monoclinic SrAu₂Bi₂ (P2₁/m) / PBE / lowest plasma frequency of any direction 1.79 eV / highest plasma frequency of any direction 4.20 eV / root-mean-square Fermi velocity 7.52 10⁵ m/s / resistivity times mean free path 32.3 10⁻¹⁶ Ω m² / resistivity times mean free path, along the best axis 22.2 10⁻¹⁶ Ω m² / resistivity times mean free path, along the worst axis 98.0 10⁻¹⁶ Ω m²